Computed values

crystal, case, method, remark, "optical effective mass for E ∥ c (pure host, rigid bands, equal electron count) [m_e]", rigid-band optical mass m*_opt perpendicular to c of the undoped crystal at matched electron density [m_e]
ZnO (P63mc) with Sb on 2.08% of the Zn sites (8.8×10²⁰ cm⁻³), "periodic array of neutral dopants, at the undoped r2SCAN lattice, site symmetry 3m, no spin-orbit coupling", TASK on r²SCAN geometries, "the same calculation in HSE06 missed its lab check; another form is close in energy, and other methods may prefer it", 0.420, 0.439